Task: estimate the r2SCAN+D3(BJ) result for a 2D form of SnZrS2Se2 [Pm] (1 ML).
Answer: mean nearest-neighbor separation 2.599 Å, vertical distance between the top and bottom atoms 3.207 Å, a-axis lattice constant 3.732 Å and b lattice parameter 6.534 Å

Task: estimate the PET-MAD-S 1.6 (machine-learned potential) result for ordered Sc0.6In0.4N [I4/mmm].
Answer: shear modulus (VRH average) 128.6 GPa, VRH-averaged elastic modulus E 315.0 GPa, elastic tensor component C11 387.1 GPa, elastic tensor component C12 68.53 GPa, elastic tensor component C13 120.7 GPa and elastic tensor component C33 321.4 GPa

Task: estimate the LDA result for Al4As2PSb [Pm].
Answer: directional harmonic mean hole mass ⟨1/m_h*⟩⁻¹ 0.359 mₑ and Al4As3Sb–Al4P3Sb mixing energy (Pmm2 endmembers as reference) 3.846 meV/atom

Q: What does PBEsol+D3(BJ) give for a neutral Si-on-Ge antisite defect in ordered Ge0.25Si0.75 [R-3m] (Si-rich case, periodic cell with 32 atoms)?
A: The E_form is 2.55 eV.

Q: What does PBEsol give for a (010) slab of ordered Zr0.5Ti0.5O2 [Pc] (9.9 Å thick film)?
A: The CBM depth below vacuum is 3.97 eV.

Q: What does PBE give for a (010) slab of Al2CuNi [Cm] (8.7 Å thick film)?
A: The surface formation energy is 1.68 J/m^2.

Task: estimate the LDA result for a (111) slab of fcc cobalt (10.0 Å thick film).
Answer: work function Φ 5.23 eV
In experiments on Co (fcc, Fm-3m), the work function is 5 eV.

Task: estimate the PBE+D3(BJ) result for a neutral Se-on-Ge antisite defect (site 1 of 2) in a sheet of GeAsSe (calculated in a cell of 24 atoms) (remark: doubtful).
Answer: CBM depth below vacuum 4.07 eV

Task: estimate the PBE result for a Zn atom occupying a Fe lattice site in iron(III) niobate (FeNbO4) [F222] (substitution level 1/8).
Answer: cell spin magnetic moment 4 Bohr magnetons and maximum site-projected spin moment 3.548 Bohr magnetons

Task: estimate the PBE result for a 2D form of AsSbBr3I3 (remark: doubtful).
Answer: CBM depth below vacuum 4.19 eV

Task: estimate the PBEsol result for MgBeO2 [P3m1].
Answer: calculated minimum vertical band gap 4.275 eV

Task: estimate the PBEsol result for BaSr3F8 [Pm-3m].
Answer: bulk modulus B_0 70 GPa